DFT results

Task: estimate the r²SCAN result for an ordered alloy with As on 1 of 8 N sites in AlN in P63mc (wurtzite structure, neutral Al8N7As cell of symmetry P3m1, in tension along [0001], other stresses relaxed).
Answer: elastic strain energy per atom under a tensile strain of 1% 1.1 meV/atom, elastic strain energy per atom under a tensile strain of 2.5% 6.9 meV/atom, elastic strain energy per atom under a tensile strain of 5% 27.0 meV/atom, elastic strain energy per atom under a tensile strain of 7.5% 59.4 meV/atom, elastic strain energy per atom under a tensile strain of 8.8% 79.6 meV/atom and elastic strain energy per atom under a tensile strain of 10% 101.9 meV/atom

Q: What does r²SCAN give for Cu in Fm-3m (in uniaxial strain normal to (110), lateral lattice held) (remark: past the first instability in r2SCAN)?
A: The elastic strain energy per atom under a tensile strain of 15% is 129.4 meV/atom, the elastic strain energy per atom under a tensile strain of 18% is 171.0 meV/atom, the elastic strain energy per atom under a tensile strain of 21% is 214.8 meV/atom, the elastic strain energy per atom under a tensile strain of 24% is 260.0 meV/atom, the elastic strain energy per atom under a tensile strain of 27% is 306.0 meV/atom and the elastic strain energy per atom under a tensile strain of 30% is 352.7 meV/atom.

Q: What does r²SCAN give for CoSi₂ in Fm-3m (C1 fluorite lattice, compression ∥ [100], all other σij = 0)?
A: The strain energy at 12% compressive strain is 136.4 meV/atom.

Q: What does r²SCAN give for Si₃N₄ in P6₃/m (β-Si₃N₄ structure, equibiaxial tensile strain in the (11-20) plane, out-of-plane lattice relaxed)?
A: The E_strain at 12% biaxial strain is 385.6 meV/atom, the E_strain at 14% biaxial strain is 504.3 meV/atom and the E_strain at 16% biaxial strain is 632.1 meV/atom.

Task: estimate the r²SCAN result for an ordered alloy with Al on 1 of 4 Ga sites in GaAs in F-43m (Ga₃AlAs₄ (P-43m), uncharged cell, stretched in the [111] direction with all other strains free to relax).
Answer: elastic strain energy per atom under a tensile strain of 15% 174.5 meV/atom, elastic strain energy per atom under a tensile strain of 16.2% 197.7 meV/atom, elastic strain energy per atom under a tensile strain of 16.9% 209.2 meV/atom and elastic strain energy per atom under a tensile strain of 17.5% 220.3 meV/atom

Task: estimate the r²SCAN result for an ordered alloy with B on 1 of 32 Si sites in Si in Fd-3m (neutral Si₃₁B supercell, space group I-43m, (111)[11-2] shear, all other stress components relaxed).
Answer: E_strain at shear strain γ = 21% 128.6 meV/atom, E_strain at shear strain γ = 24.5% 166.9 meV/atom, E_strain at shear strain γ = 28% 206.4 meV/atom, E_strain at shear strain γ = 31.5% 248.3 meV/atom and E_strain at shear strain γ = 35% 290.5 meV/atom

Task: estimate the r²SCAN result for TaN in P-6m2 (WC-type structure, in hydrostatic tension).
Answer: deformation energy at mean linear strain εm = 0.8% 6.7 meV/atom, deformation energy at mean linear strain εm = 2% 40.7 meV/atom, deformation energy at mean linear strain εm = 4% 152.9 meV/atom, deformation energy at mean linear strain εm = 6% 323.1 meV/atom, deformation energy at mean linear strain εm = 8% 539.8 meV/atom and deformation energy at mean linear strain εm = 10% 793.1 meV/atom

Task: estimate the r²SCAN result for Ta in Im-3m (pure shear stress on the (112) plane in the [11-1] direction).
Answer: E_strain at shear strain γ = 1.4% 0.6 meV/atom, E_strain at shear strain γ = 3.5% 4.0 meV/atom, E_strain at shear strain γ = 7% 16.3 meV/atom, E_strain at shear strain γ = 8.8% 25.0 meV/atom, E_strain at shear strain γ = 9.6% 29.7 meV/atom and E_strain at shear strain γ = 10.5% 34.4 meV/atom